DFT results

the reaction CoCl2* + SiI3* → CoCl* + SiClI3* on Co/Si-terminated CoSi2(110); harmonic transition-state theory on optB88-vdW//rev-vdW-DF2 (remark: the same calculation in rev-vdW-DF2 missed its lab check on barriers; close to its periodic image, so may depend on the cell's size; only an estimate, as no saddle converged); log10 of the forward rate constant in s⁻¹ (200 °C, per site at unit coverages) 2.9; log10 of the forward rate constant in s⁻¹ (300 °C, per site at unit coverages) 4.7; log10 of the forward rate constant in s⁻¹ (400 °C, per site at unit coverages) 6.0; log10 of the backward rate constant in s⁻¹ (300 °C, per site at unit coverages) 7.4